Calculated properties

rhombohedral Ga<sub>2</sub>Nb<sub>2</sub>Ti<sub>3</sub> (R-3m, no. 166) by r²SCAN => states at the Fermi level per eV per atom of its element (Ti 3d) 1.48, states at the Fermi level per eV per atom of its element (Nb 4d) 0.88, states at the Fermi level per eV per atom of its element (Ga 4s) 0.028, states at the Fermi level per eV per atom of its element (Ga 4p) 0.30
monoclinic TaSnSe<sub>2</sub> (C2, no. 5) by r²SCAN => states at the Fermi level per eV per atom of its element (Sn 5s) 0.073, states at the Fermi level per eV per atom of its element (Sn 5p) 0.38, states at the Fermi level per eV per atom of its element (Ta 5d) 0.62, states at the Fermi level per eV per atom of its element (Se 4p) 0.13
monoclinic Nb<sub>3</sub>CS<sub>3</sub> (P2<sub>1</sub>/m, no. 11) by r²SCAN => states at the Fermi level per eV per atom of its element (Nb 4d) 0.55, states at the Fermi level per eV per atom of its element (C 2p) 0.055, states at the Fermi level per eV per atom of its element (S 3p) 0.12
orthorhombic ZnMn<sub>2</sub>N (Cmcm, no. 63) by r²SCAN => states at the Fermi level per eV per atom of its element (Mn 3d) 0.28, states at the Fermi level per eV per atom of its element (Zn 3d) 0.006, states at the Fermi level per eV per atom of its element (N 2p) 0.079
tetragonal GaNi<sub>12</sub>Mn<sub>3</sub> (P4/mmm, no. 123) by r²SCAN => states at the Fermi level per eV per atom of its element (Mn 3d) 0.16, states at the Fermi level per eV per atom of its element (Ni 3d) 0.43, states at the Fermi level per eV per atom of its element (Ga 4s) 0.046, states at the Fermi level per eV per atom of its element (Ga 4p) 0.18
tetragonal InRh<sub>2</sub>Mg<sub>2</sub>Sc<sub>5</sub> (P4/mbm, no. 127) by r²SCAN => states at the Fermi level per eV per atom of its element (Sc 3d) 0.99, states at the Fermi level per eV per atom of its element (Rh 4d) 0.14, states at the Fermi level per eV per atom of its element (In 5s) 0.015, states at the Fermi level per eV per atom of its element (In 5p) 0.44
orthorhombic Al<sub>4</sub>GaZn (Cmcm, no. 63) by r²SCAN => states at the Fermi level per eV per atom of its element (Zn 3d) 0.016, states at the Fermi level per eV per atom of its element (Ga 4s) 0.086, states at the Fermi level per eV per atom of its element (Ga 4p) 0.36, states at the Fermi level per eV per atom of its element (Al 3p) 0.24
monoclinic Nb<sub>7</sub>S<sub>12</sub> (C2/m, no. 12) by r2SCAN+rVV10 => states at the Fermi level per eV per atom of its element (Nb 4d) 0.98, states at the Fermi level per eV per atom of its element (S 3p) 0.16
orthorhombic Bi<sub>5</sub>Y<sub>4</sub>La (Immm, no. 71) by r2SCAN+rVV10 => states at the Fermi level per eV per atom of its element (La 5d) 0.15, states at the Fermi level per eV per atom of its element (La 4f) 0.032, states at the Fermi level per eV per atom of its element (Y 4d) 0.13, states at the Fermi level per eV per atom of its element (Bi 6s) 0.00, states at the Fermi level per eV per atom of its element (Bi 6p) 0.079
tetragonal AuFe<sub>4</sub>Ti<sub>5</sub> (P4/mmm, no. 123) by r²SCAN => states at the Fermi level per eV per atom of its element (Ti 3d) 0.56, states at the Fermi level per eV per atom of its element (Fe 3d) 0.63, states at the Fermi level per eV per atom of its element (Au 5d) 0.13
trigonal V<sub>2</sub>AlBaO<sub>8</sub> (P-3m1, no. 164) by r²SCAN => states at the Fermi level per eV per atom of its element (Ba 5d) 0.026, states at the Fermi level per eV per atom of its element (Al 3p) 0.003, states at the Fermi level per eV per atom of its element (V 3d) 0.019, states at the Fermi level per eV per atom of its element (O 2p) 0.60
orthorhombic Al<sub>5</sub>Au<sub>3</sub>Ba<sub>2</sub> (Ibam, no. 72) by r²SCAN => states at the Fermi level per eV per atom of its element (Ba 5d) 0.66, states at the Fermi level per eV per atom of its element (Au 5d) 0.097, states at the Fermi level per eV per atom of its element (Al 3p) 0.52